Calculated properties

SiO$_{2}$ (amorphous, surface OH: 4.1 nm⁻²), band of the symmetric C-H stretch of CH3 bonded to N (one mode per cell) at the reacting site after the step O-H* + (O)2Hf(NEtMe)2* → (O)3Hf(NEtMe)* + HNEtMe (earlier: Hf(NEtMe)4 binds at O-H and loses NEtMe as HNEtMe, then the grafted group loses NEtMe as HNEtMe to another O-H), cell area 1.5 nm² by rev-vdW-DF2 (remark: one small patch, and a learned potential made the glass; the product may have lower forms) → mean length of the stretching bonds 1.106 Å